Computed values

[DFT-r2SCAN] Ra2ScTaO6 [Fm-3m, no. 225]: mean Ra Bader volume = 23.9 Å3, mean Sc Bader volume = 8.5 Å3, mean Ta Bader volume = 9.0 Å3, mean O Bader volume = 13.2 Å3